Calculated properties

At the rev-vdW-DF2 level, the surface reaction SiF$_{3}$N(CH$_{3}$)$_{2}$* → SiF$_{2}$N(CH$_{3}$)$_{2}$* + F* on the Si-terminated MnP-type RhSi(011) surface (axes b < a < c) (remark: this method missed its lab check; the saddle is mainly another motion than the bond's breaking) shows an activation barrier from the adsorbed reactant of 0.24 eV and an energy of the transition state relative to the gas-phase reactant of -0.65 eV.
At the DFT-r2SCAN level, a Ga atom (bonded to 4 O; 3.41 Å from the defect) at interstitial H (charge +1; as a hydroxyl; nearest metals Zn at 2.5 Å, Ga at 2.7 Å, In at 2.8 Å, Zn at 2.9 Å and Zn at 3.0 Å) in amorphous InGaZnO4 of low density (5.53 g/cm³) (remark: not checked against measurements; a learned potential made the glass; without the cell's charged background, about 0.2 eV higher per unit of positive charge; with the core hole its sign may differ) shows an initial-state Ga 1s binding-energy shift (relative to its element's mean in the defect-free film) of 0.32 eV and an initial-state Ga 1s binding-energy shift (relative to the same atom without the defect) of 0.10 eV.
At the transition-state theory on HSE06-D3(BJ)//r²SCAN+rVV10 level, the reaction [C6H6N]* + HfCl4 → Cl* + [C6H6N]HfCl3 at a full inhibitor layer of aniline (bound by aniline + OH* → C6H6N* + H2O; 4.2 per nm²), less one molecule per cell, on Cu$_{2}$O(100) with a bridging OH density of 5.6 nm⁻², as a model of the native oxide on Cu (supercell area 1.43 nm², p$_{gas}$ = 10 Pa) (remark: not checked against measurements; a surface atom is drawn up, over an unknown barrier; from a constrained structure, not a true saddle; the products lie above the transition state; with estimated vibrations) shows a log10 of the net rate per site in s⁻¹, ignoring competing reactions (150 °C) of -3.2, a log10 of the net rate per site in s⁻¹, ignoring competing reactions (250 °C) of 0.9 and a log10 of the net rate per site in s⁻¹, ignoring competing reactions (350 °C) of 2.1.
At the rev-vdW-DF2 level, Al(MeCp)Cl adsorbed on Al/Sc-terminated Al3Sc(111) shows a Al-Cl bond length within the adsorbate of 2.27 Å.
According to DFT-r2SCAN, an extra Cu atom in hydrogenated amorphous silicon carbonitride (SiCN:H) with 39% H (charge -1, Fermi level at mid-gap, mean over cells' lowest sites) (remark: not checked against measurements; the glass is a bond-switching model) has a solution energy (against bulk Cu) of 1.73 eV and a solution energy (against a free Cu atom) of -2.16 eV.
According to ωB97M-V//ωB97X-D3(BJ), the loss of OH from HfF$_{2}$(OH) to give HfF$_{2}$ in the gas phase (remark: not checked against measurements; the spin-orbit correction may lower a closed shell slightly too much) has a bond dissociation energy at 0 K of 5.43 eV.
At the scalar-relativistic r²SCAN level, a pair of neutral La and Pt atoms in vacuum (lowest-lying state found, unrestricted orbitals) (remark: spin-contaminated, so the true ground state's may differ) shows a net number of unpaired spins (0.7 Å apart) of 1.
According to r²SCAN with spin–orbit coupling + Boltzmann transport with a constant mean free path, La$_{2}$Zn$_{17}$ [R-3m, no. 166] (crystal structure from r2SCAN) (remark: the same calculation in r2SCAN missed its lab check) has an ordinary weak-field Hall coefficient at 295 K (negative if electron-like) (field along a) of 2.47 ×10⁻¹⁰ m³/C, an ordinary weak-field Hall coefficient at 295 K (negative if electron-like) (field along c) of 4.06 ×10⁻¹⁰ m³/C and an ordinary weak-field Hall coefficient at 295 K (negative if electron-like) (averaged over directions) of 3.00 ×10⁻¹⁰ m³/C.